{"compound": "HfSSe", "space_group": "P-3m1", "system": "Sb substituting for S, 1 in 8", "method": "HSE06", "remark": "doubtful", "net magnetic moment of the simulation cell (spin only) [μB]": 0.000, "maximum site-projected spin moment [μB]": 0.000}
{"compound": "PdSe₂", "space_group": "Pa3̄, no. 205", "method": "LDA", "DOS within ~0.4 eV of EF [states/eV per atom]": 0.553}
{"compound": "GeBiSbTeSe₃", "system": "two-dimensional crystal", "method": "PET-OMAD-S (machine-learned potential)", "remark": "doubtful: the cell and its end members may not have kept one structure", "ΔE_mix vs. isostructural 2D GeBiSbTe₄ and 2D GeBiSbSe₄ [meV atom⁻¹]": 10.18}
{"compound": "In₃Ga₂As₅", "space_group": "Cm, no. 8", "method": "LDA", "calculated highest occupied to lowest unoccupied eigenvalue gap [eV]": 0.000}
{"compound": "SnAl2", "space_group": "P6222", "system": "(0001) surface, 13.0 Å film", "method": "PBE+D3(BJ)", "electron work function [eV]": 3.95}
{"compound": "Ta₃Pb", "space_group": "Pm3̄n, no. 223", "method": "PBEsol", "remark": "doubtful", "DOS within ~0.4 eV of EF [states/eV per atom]": 0.879}
{"compound": "Mg₃SiO₅", "space_group": "P4/nmm, no. 129", "method": "rigid-ion Morse (force field)", "bulk elastic modulus [GPa]": 146}
{"compound": "HfGeTe₄(110) surface", "space_group": "Cmc2₁, no. 36", "system": "3.8 Å thick", "method": "PET-MAD-S 1.6 (machine-learned potential)", "surface energy σ [J/m2]": 0.36}
{"compound": "NiO₈Cl₂", "space_group": "R3̄, no. 148", "method": "rev-vdW-DF2", "net spin moment [μB/atom]": 0.18}
{"compound": "ZrBr₃", "space_group": "P6₃/mcm, no. 193", "system": "neutral missing zirconium atom (VZr), 24-atom supercell", "method": "r2SCAN", "remark": "doubtful: the average over energy may be far from the value at the Fermi level itself, and can even change the other way", "DOS within ~0.4 eV of EF [states/eV per atom]": 0.013}
{"compound": "Zn₂SnGeO₆", "space_group": "C2/m, no. 12", "method": "PBEsol", "remark": "doubtful", "harmonic mean of the directional hole effective masses [m0]": 1.436}
{"compound": "InGaNAs", "space_group": "P3m1, no. 156", "system": "neutral copper interstitial (Cuᵢ), 32-atom supercell", "method": "PBEsol", "displacement d_max of the most displaced host atom [angstrom]": 0.454}
{"compound": "InS", "space_group": "P6₃/mmc, no. 194", "system": "two-dimensional crystal, 1L", "method": "HSE06", "calculated electronic band gap [eV]": 2.84, "observed": "bulk InS (β, orthorhombic, Pnnm): band gap = 2.07 eV (indirect)"}
{"compound": "SnSe", "system": "(001) film, about 12 Å thick, with S for the outermost Se", "method": "LDA", "electron affinity χ [eV]": 3.96}
{"compound": "ZrSiN2O", "space_group": "Cm", "method": "SevenNet-0 (machine-learned potential)", "elastic-constant Debye temperature TD [K]": 514.1}
{"compound": "CoPd", "space_group": "Pmmm, no. 47", "method": "MEAM (force field)", "remark": "doubtful: it relaxed to a cell whose proportions differ from the given one's by over 8%", "average volume per atom [Å3/atom]": 13.0}
{"compound": "La₂Si₃O₉", "space_group": "P6₃/m, no. 176", "system": "neutral missing lanthanum atom (VLa), 28-atom supercell", "method": "LDA", "net magnetic moment of the simulation cell (spin only) [μB]": 3, "maximum site-projected spin moment [μB]": 0.345}
{"compound": "SrTiO₂Se", "space_group": "P4mm, no. 99", "system": "neutral missing oxygen atom (VO), 30-atom cell, chemical potentials of the pure elements", "method": "SevenNet-0 (machine-learned potential)", "E_form [eV]": 3.72}
{"compound": "SbTaSe₄", "space_group": "Cm, no. 8", "method": "LDA", "remark": "doubtful: it includes the strain energy of another functional's geometry", "ΔHf [eV/atom]": -0.39}
{"compound": "In₃Al₂P₃As₂", "space_group": "Cm, no. 8", "method": "PET-MAD-S 1.6 (machine-learned potential)", "isotropic shear modulus μ (Hill approximation) [GPa]": 33.99, "polycrystalline Young's modulus (Hill) [GPa]": 86.99, "max. Γ phonon freq. (computed cell) [cm^-1]": 412.5, "ν_VRH": 0.280, "Vickers hardness (empirical model) [GPa]": 5.132, "polycrystalline longitudinal sound velocity [km s⁻¹]": 5.056}
{"compound": "HfZrNbN₃(010) surface", "space_group": "Imm2, no. 44", "system": "6.7 Å thick", "method": "PBE", "remark": "doubtful", "DOS within ~0.2 eV of EF [states/eV per atom]": 0.365}
{"compound": "Mg₃ZnS₄", "space_group": "P6̄m2, no. 187", "method": "PBEsol", "average volume per atom [Å3/atom]": 20.4}
{"compound": "BiSc₃Se₂Te₂S₂", "system": "two-dimensional crystal", "method": "PBE", "remark": "doubtful", "E_vac − E_VBM [eV]": 5.77}
{"compound": "Li₃TlTe₃", "space_group": "Pm3̄m, no. 221", "method": "r2SCAN", "lattice parameter a [angstrom]": 5.998}